Calculated properties

an isolated pair of neutral Ir and Pb atoms, lowest electronic state found, classical scattering by the repulsive part of the potential, by centre-of-mass energy by scalar-relativistic Hartree-Fock (remark: not checked against measurements) → diffusion cross section at 100 eV 6.17 Å², diffusion cross section at 300 eV 4.06 Å², diffusion cross section at 1000 eV 2.38 Å², diffusion cross section at 3000 eV 1.38 Å²
an isolated pair of neutral Ge and Au atoms, lowest electronic state found, classical scattering by the repulsive part of the potential, by centre-of-mass energy by scalar-relativistic Hartree-Fock (remark: not checked against measurements) → diffusion cross section at 100 eV 4.79 Å², diffusion cross section at 300 eV 3.13 Å², diffusion cross section at 1000 eV 1.76 Å², diffusion cross section at 3000 eV 0.978 Å²
isolated B⁰–Co⁰ atom pair, lowest electronic state found, classical scattering by the repulsive part of the potential, by centre-of-mass energy by scalar-relativistic LDA (remark: not checked against measurements) → diffusion cross section at 100 eV 1.67 Å², diffusion cross section at 300 eV 0.972 Å², diffusion cross section at 1000 eV 0.434 Å², diffusion cross section at 3000 eV 0.176 Å²
isolated He⁰–Ru⁰ atom pair, lowest electronic state found, classical scattering by the repulsive part of the potential, by centre-of-mass energy by scalar-relativistic ωB97M-V (remark: not checked against measurements) → diffusion cross section at 100 eV 1.52 Å², diffusion cross section at 300 eV 0.795 Å², diffusion cross section at 1000 eV 0.331 Å², diffusion cross section at 3000 eV 0.117 Å²
isolated C⁰–Hg⁰ atom pair, lowest electronic state found, classical scattering by the repulsive part of the potential, by centre-of-mass energy by scalar-relativistic PBE0 (remark: not checked against measurements) → diffusion cross section at 100 eV 2.84 Å², diffusion cross section at 300 eV 1.69 Å², diffusion cross section at 1000 eV 0.856 Å², diffusion cross section at 3000 eV 0.397 Å²
Zr–Zr pair (neutral atoms, isolated), lowest electronic state found, classical scattering by the repulsive part of the potential, by centre-of-mass energy by scalar-relativistic r²SCAN (remark: not checked against measurements) → diffusion cross section at 100 eV 4.74 Å², diffusion cross section at 300 eV 3.07 Å², diffusion cross section at 1000 eV 1.68 Å², diffusion cross section at 3000 eV 0.868 Å²
an isolated pair of neutral Y and Pt atoms, lowest electronic state found, classical scattering by the repulsive part of the potential, by centre-of-mass energy by scalar-relativistic MP2 (remark: not checked against measurements) → diffusion cross section at 100 eV 4.93 Å², diffusion cross section at 300 eV 3.32 Å²
an isolated pair of neutral N and Hf atoms, lowest electronic state found, classical scattering by the repulsive part of the potential, by centre-of-mass energy by scalar-relativistic ωB97M-V (remark: not checked against measurements) → diffusion cross section at 100 eV 2.62 Å², diffusion cross section at 300 eV 1.64 Å², diffusion cross section at 1000 eV 0.842 Å², diffusion cross section at 3000 eV 0.402 Å²
isolated Al⁰–Sc⁰ atom pair, lowest electronic state found, classical scattering by the repulsive part of the potential, by centre-of-mass energy by scalar-relativistic ωB97M-V (remark: not checked against measurements) → diffusion cross section at 100 eV 3.26 Å², diffusion cross section at 300 eV 1.75 Å², diffusion cross section at 1000 eV 0.760 Å², diffusion cross section at 3000 eV 0.333 Å²
isolated Cl⁰–W⁰ atom pair, lowest electronic state found, classical scattering by the repulsive part of the potential, by centre-of-mass energy by scalar-relativistic r²SCAN (remark: not checked against measurements) → diffusion cross section at 100 eV 4.13 Å², diffusion cross section at 300 eV 2.56 Å², diffusion cross section at 1000 eV 1.37 Å², diffusion cross section at 3000 eV 0.705 Å²
isolated Ar⁰–Bi⁰ atom pair, lowest electronic state found, classical scattering by the repulsive part of the potential, by centre-of-mass energy by scalar-relativistic ωB97M-V (remark: not checked against measurements) → diffusion cross section at 100 eV 5.08 Å², diffusion cross section at 300 eV 3.04 Å², diffusion cross section at 1000 eV 1.59 Å², diffusion cross section at 3000 eV 0.811 Å²
isolated Al⁰–P⁰ atom pair, lowest electronic state found, classical scattering by the repulsive part of the potential, by centre-of-mass energy by scalar-relativistic r²SCAN (remark: not checked against measurements) → diffusion cross section at 100 eV 2.73 Å², diffusion cross section at 300 eV 1.45 Å², diffusion cross section at 1000 eV 0.674 Å², diffusion cross section at 3000 eV 0.267 Å²
isolated In⁰–La⁰ atom pair, lowest electronic state found, classical scattering by the repulsive part of the potential, by centre-of-mass energy by scalar-relativistic PBE0 (remark: not checked against measurements) → diffusion cross section at 100 eV 5.86 Å², diffusion cross section at 300 eV 3.67 Å², diffusion cross section at 1000 eV 2.08 Å², diffusion cross section at 3000 eV 1.12 Å²
an isolated pair of neutral Be and S atoms, lowest electronic state found, classical scattering by the repulsive part of the potential, by centre-of-mass energy by scalar-relativistic LDA (remark: not checked against measurements) → diffusion cross section at 100 eV 1.64 Å², diffusion cross section at 300 eV 0.784 Å², diffusion cross section at 1000 eV 0.310 Å², diffusion cross section at 3000 eV 0.103 Å²
isolated Kr⁰–Pb⁰ atom pair, lowest electronic state found, classical scattering by the repulsive part of the potential, by centre-of-mass energy by scalar-relativistic LDA (remark: not checked against measurements) → diffusion cross section at 100 eV 5.57 Å², diffusion cross section at 300 eV 3.50 Å², diffusion cross section at 1000 eV 1.98 Å², diffusion cross section at 3000 eV 1.08 Å²
isolated Ca⁰–Hf⁰ atom pair, lowest electronic state found, classical scattering by the repulsive part of the potential, by centre-of-mass energy by scalar-relativistic r²SCAN (remark: not checked against measurements) → diffusion cross section at 100 eV 4.24 Å², diffusion cross section at 300 eV 2.62 Å², diffusion cross section at 1000 eV 1.42 Å², diffusion cross section at 3000 eV 0.746 Å²
isolated Co⁰–Bi⁰ atom pair, lowest electronic state found, classical scattering by the repulsive part of the potential, by centre-of-mass energy by scalar-relativistic MP2 (remark: not checked against measurements; less sure, as one determinant describes the pair poorly; far from CCSD(T), as second order isn't enough) → diffusion cross section at 100 eV 4.70 Å², diffusion cross section at 300 eV 3.05 Å²
isolated Ba⁰–Bi⁰ atom pair, lowest electronic state found, classical scattering by the repulsive part of the potential, by centre-of-mass energy by scalar-relativistic LDA (remark: not checked against measurements) → diffusion cross section at 100 eV 6.66 Å², diffusion cross section at 300 eV 4.21 Å², diffusion cross section at 1000 eV 2.40 Å², diffusion cross section at 3000 eV 1.33 Å²
isolated Mo⁰–Tl⁰ atom pair, lowest electronic state found, classical scattering by the repulsive part of the potential, by centre-of-mass energy by scalar-relativistic ωB97M-V (remark: not checked against measurements) → diffusion cross section at 100 eV 5.64 Å², diffusion cross section at 300 eV 3.59 Å², diffusion cross section at 1000 eV 2.07 Å², diffusion cross section at 3000 eV 1.16 Å²
isolated S⁰–Ta⁰ atom pair, lowest electronic state found, classical scattering by the repulsive part of the potential, by centre-of-mass energy by scalar-relativistic LDA (remark: not checked against measurements) → diffusion cross section at 100 eV 3.96 Å², diffusion cross section at 300 eV 2.47 Å², diffusion cross section at 1000 eV 1.31 Å², diffusion cross section at 3000 eV 0.676 Å²
an isolated pair of neutral O and Re atoms, lowest electronic state found, classical scattering by the repulsive part of the potential, by centre-of-mass energy by scalar-relativistic LDA (remark: not checked against measurements) → diffusion cross section at 100 eV 2.68 Å², diffusion cross section at 300 eV 1.71 Å², diffusion cross section at 1000 eV 0.919 Å², diffusion cross section at 3000 eV 0.449 Å²
isolated I⁰–Ta⁰ atom pair, lowest electronic state found, classical scattering by the repulsive part of the potential, by centre-of-mass energy by scalar-relativistic ωB97M-V (remark: not checked against measurements) → diffusion cross section at 100 eV 5.89 Å², diffusion cross section at 300 eV 3.74 Å², diffusion cross section at 1000 eV 2.11 Å², diffusion cross section at 3000 eV 1.19 Å²
isolated Al⁰–Ge⁰ atom pair, lowest electronic state found, classical scattering by the repulsive part of the potential, by centre-of-mass energy by scalar-relativistic PBE0 (remark: not checked against measurements) → diffusion cross section at 100 eV 3.10 Å², diffusion cross section at 300 eV 1.80 Å², diffusion cross section at 1000 eV 0.904 Å², diffusion cross section at 3000 eV 0.416 Å²
isolated Si⁰–Os⁰ atom pair, lowest electronic state found, classical scattering by the repulsive part of the potential, by centre-of-mass energy by scalar-relativistic r²SCAN (remark: not checked against measurements) → diffusion cross section at 100 eV 3.87 Å², diffusion cross section at 300 eV 2.42 Å², diffusion cross section at 1000 eV 1.28 Å², diffusion cross section at 3000 eV 0.649 Å²